Computed values

LAK predicts that scandium lead niobium oxide (ScPb2NbO6) (Amm2, #38) has a volume per atom of 14.5 Å³ per atom.
SevenNet-l3i5 (machine-learned potential) predicts that Co3IrGeSi3 (R3, #146) (remark: without LO-TO splitting) has a highest phonon wavenumber at q = 0 (without LO–TO splitting) of 401 cm^-1.